First-principles data

[r2SCAN meta-GGA] β-Si3N4 [P63/m], interstitial H, charge -1, Cs symmetry: ⟨d(H–Si)⟩ over 2 Si neighbors of the defect H = 1.588 Å, net spin magnetic moment = 0 Bohr magnetons